Simulation summary

1. low-density amorphous InGaZnO₄ (4.75 g/cm³), O atom (of a hydroxyl; neighbours Zn at 2.11 Å (which has 3 O), In at 2.16 Å (5 O), Ga at 2.28 Å (5 O); H at 0.965 Å; 0.97 Å from the defect) at interstitial H (charge -1; as a hydroxyl; nearest metals Zn at 2.6 Å, In at 2.7 Å, Ga at 2.7 Å, Zn at 2.8 Å and Ga at 2.9 Å): r2SCAN ΔSCF (remark: a learned potential made the glass; metals trap two of the electrons, and in HSE06 such forms are almost never as stable as charge +1; includes a lasting rearrangement of the glass; without the cell's charged background, about 0.2 eV higher per unit of positive charge) O 1s XPS binding energy shift vs. the mean over O atoms in the defect-free film 1.27 eV